Computed values

Within r²SCAN, F at the Σ3 (112)[1-10] symmetric tilt grain boundary in fcc Rh (substituting for Rh, 5.65 solute atoms per nm²) is found to have a shortest F-Rh distance of 2.13 Å, a Bader charge of the F solute of -0.65 e and an expansion normal to the boundary, relative to the clean one of -0.01 Å.